Computed values

| crystal | symmetry | case | theory | remark | result |
|---|---|---|---|---|---|
| Ge2TeSe | Pm | Te 3d core level, reference: NiTe2, in space group 164 | r²SCAN | - | BE relative to EF 573.16 eV; XPS chemical shift 0.54 eV; core-level shift excluding final-state screening -0.10 eV; final-state contribution to the CLS 0.64 eV |
| CaNi5 | P6/mmm | Ca 2p core level, reference: calcium, in space group 225 | r²SCAN | - | BE relative to EF 344.43 eV; XPS chemical shift -1.77 eV; core-level shift excluding final-state screening -2.55 eV; final-state contribution to the CLS 0.78 eV |
| Chevrel-phase YMo6S8 | R-3 | Y 3d5/2 core level | HSE06 | - | BE relative to EF 156.63 eV |
| Zr2Si | I4/mcm | Si 2p core level, reference: silicon, in space group 227 | r²SCAN | - | BE relative to EF 98.06 eV; XPS chemical shift -0.73 eV; core-level shift excluding final-state screening -0.47 eV; final-state contribution to the CLS -0.27 eV |
| CaCu2Al2 | I4/mmm | Ca 2p core level, reference: calcium, in space group 225 | r²SCAN | - | BE relative to EF 345.09 eV; XPS chemical shift -1.11 eV; core-level shift excluding final-state screening -1.60 eV; final-state contribution to the CLS 0.49 eV |
| bismuth ruthenate | Fd-3m | O 1s core level, reference: IrO2, in space group 136 | r²SCAN | - | BE relative to EF 529.30 eV; XPS chemical shift -0.70 eV; core-level shift excluding final-state screening -0.78 eV; final-state contribution to the CLS 0.09 eV |
| L10 MnGa | P4/mmm | Ga 2p core level, reference: gallium, in space group 64 | r²SCAN | - | BE relative to EF 1116.31 eV; XPS chemical shift -0.09 eV; core-level shift excluding final-state screening -0.16 eV; final-state contribution to the CLS 0.07 eV |
| Ti2GaN | P63/mmc | N 1s core level, reference: TiN, in space group 225 | r²SCAN | - | BE relative to EF 397.48 eV; XPS chemical shift 0.31 eV; core-level shift excluding final-state screening 0.18 eV; final-state contribution to the CLS 0.13 eV |
| rhombohedral Sb | R-3m | Sb 3d5/2 core level | HSE06 | - | BE relative to EF 525.65 eV |
| BaAg2Sn | R-3m | Ba 3d5/2 core level | HSE06 | - | BE relative to EF 776.48 eV |
| eta-Nb3Ni2Si | - | Nb 3d core level, reference: niobium, in space group 229 | r²SCAN | - | BE relative to EF 202.94 eV; XPS chemical shift 0.64 eV; core-level shift excluding final-state screening 0.69 eV; final-state contribution to the CLS -0.04 eV |
| A15 Ti3Ir | - | Ti 2p core level, reference: titanium, in space group 194 | r²SCAN | - | BE relative to EF 453.42 eV; XPS chemical shift -0.38 eV; core-level shift excluding final-state screening -0.51 eV; final-state contribution to the CLS 0.13 eV |
| Ru3IrO8 | Immm | O 1s core level, reference: IrO2, in space group 136 | r²SCAN | - | BE relative to EF 529.42 eV; XPS chemical shift -0.58 eV; core-level shift excluding final-state screening -0.50 eV; final-state contribution to the CLS -0.08 eV |
| LaAg8Zn4 | I4/mmm | Ag 3d core level, reference: silver, in space group 225 | r²SCAN | - | BE relative to EF 368.58 eV; XPS chemical shift 0.28 eV; core-level shift excluding final-state screening 0.33 eV; final-state contribution to the CLS -0.06 eV |
| SnNb3S6 | P6322 | Nb 3d core level, reference: niobium, in space group 229 | r²SCAN | - | BE relative to EF 203.41 eV; XPS chemical shift 1.11 eV; core-level shift excluding final-state screening 1.12 eV; final-state contribution to the CLS -0.02 eV |
| titanium arsenide | P63/mmc | As 3d core level, reference: arsenic, in space group 166 | r²SCAN | - | BE relative to EF 40.49 eV; XPS chemical shift -1.21 eV; core-level shift excluding final-state screening -1.17 eV; final-state contribution to the CLS -0.05 eV |
| lead diselenide | I4/mcm | Pb 4f7/2 core level | HSE06 | The crystal has few states at the Fermi level, so the lifted electron may raise that level in the supercell, and the energy with it. In r2SCAN such crystals' lines lay up to 0.8 eV above those with the electron taken out | BE relative to EF 136.75 eV |
| Ni3Sn-type Ti3In | - | Ti 2p core level, reference: titanium, in space group 194 | r²SCAN | - | BE relative to EF 453.57 eV; XPS chemical shift -0.23 eV; core-level shift excluding final-state screening -0.14 eV; final-state contribution to the CLS -0.08 eV |
| Ti2Ge3Si | C2221 | Si 2p core level, reference: silicon, in space group 227 | r²SCAN | - | BE relative to EF 98.84 eV; XPS chemical shift 0.05 eV; core-level shift excluding final-state screening 0.53 eV; final-state contribution to the CLS -0.48 eV |
| C16 copper dialuminide | - | Al 2p3/2 core level | HSE06 | - | BE relative to EF 72.79 eV |
| La3Au7Ge4 | C2/m | Ge 3d core level, reference: germanium, in space group 227 | r²SCAN | - | BE relative to EF 28.84 eV; XPS chemical shift -0.52 eV; core-level shift excluding final-state screening -0.10 eV; final-state contribution to the CLS -0.42 eV |
| AlB2-type manganese diboride | - | Mn 2p core level, reference: ferromagnetic MnP, in space group 62 | r²SCAN | - | BE relative to EF 639.19 eV; XPS chemical shift 0.49 eV; core-level shift excluding final-state screening 0.30 eV; final-state contribution to the CLS 0.19 eV |
| Sc2RuIn | P4/mmm | In 3d5/2 core level | HSE06 | - | BE relative to EF 441.14 eV |
| CaFeNiAs2 | I-4m2 | Fe 2p core level, reference: LaFePO, in space group 129 | r²SCAN | - | BE relative to EF 707.10 eV; XPS chemical shift 0.30 eV; core-level shift excluding final-state screening 0.35 eV; final-state contribution to the CLS -0.05 eV |
| ThRhAl | P-62m | Rh 3d core level, reference: rhodium, in space group 225 | r²SCAN | - | BE relative to EF 307.18 eV; XPS chemical shift -0.02 eV; core-level shift excluding final-state screening -0.43 eV; final-state contribution to the CLS 0.41 eV |
| pyrochlore Y2V2O7 | - | V 2p core level, reference: vanadium, in space group 229 | r²SCAN | - | BE relative to EF 513.05 eV; XPS chemical shift 0.95 eV; core-level shift excluding final-state screening 1.89 eV; final-state contribution to the CLS -0.94 eV |
| Mo3Al2C | P4132 | Al 2p core level, reference: aluminium, in space group 225 | r²SCAN | - | BE relative to EF 72.36 eV; XPS chemical shift -0.34 eV; core-level shift excluding final-state screening -0.71 eV; final-state contribution to the CLS 0.37 eV |
| ditungsten boride | I4/mcm | B 1s core level, reference: ZrB2, in space group 191 | r²SCAN | - | BE relative to EF 188.36 eV; XPS chemical shift 0.46 eV; core-level shift excluding final-state screening 0.66 eV; final-state contribution to the CLS -0.20 eV |
| Ca5Ir3O12 | P-62m | Ir 4f core level, reference: iridium, in space group 225 | r²SCAN | - | BE relative to EF 61.14 eV; XPS chemical shift 0.34 eV; core-level shift excluding final-state screening 0.87 eV; final-state contribution to the CLS -0.53 eV |
| BaZnBi2 | I4/mmm | Bi 4f core level, reference: bismuth, in space group 166 | r²SCAN | - | BE relative to EF 156.38 eV; XPS chemical shift -0.62 eV; core-level shift excluding final-state screening -0.53 eV; final-state contribution to the CLS -0.08 eV |
| CaRh2Ga3 | Cmcm | Rh 3d core level, reference: rhodium, in space group 225 | r²SCAN | - | BE relative to EF 306.98 eV; XPS chemical shift -0.22 eV; core-level shift excluding final-state screening -0.58 eV; final-state contribution to the CLS 0.36 eV |
| dinickel germanide | P63/mmc | Ni 2p core level, reference: NiAl, in space group 221 | r²SCAN | - | BE relative to EF 852.48 eV; XPS chemical shift -0.32 eV; core-level shift excluding final-state screening -0.17 eV; final-state contribution to the CLS -0.15 eV |